| Compound | System | Functional | Remark | Result |
|---|---|---|---|---|
| amorphous InGaZnO4 | O atom (bonded to 1 In, 1 Ga and 1 Zn; 3.92 Å from the defect) at interstitial H (charge -1; as H on metal; nearest metals Ga at 1.6 Å, Zn at 2.9 Å, Ga at 3.2 Å, In at 3.2 Å and Ga at 3.3 Å) | r2SCAN meta-GGA | such values missed their lab check; a learned potential made the glass; usually not the lowest form at this charge | quadrupole coupling C_Q of ¹⁷O 5.10 MHz; field-gradient asymmetry η 0.38 |
| hydrogenated amorphous silicon nitride (a-SiN:H, 20 at.% H, Si44N62H26 supercell) | reaction Si-N + H2S → Si-SH + H-N of one molecule with one Si-N bond, at one 1.79 Å bond picked for a low transition state, for a low product and as typical, with the attacked Si bonded to 1 H and 3 N, and the leaving N to 1 H and 2 Si at angles of 109° and 136° to the bond | r2SCAN on r2SCAN+rVV10 geometries | barely checked against measurements; the glass is a bond-switching model; probably about 0.2 eV too low, to judge by coupled cluster on molecules; includes a lasting rearrangement of the glass | transition-state energy (relative to the free gas and the empty glass) 0.55 eV |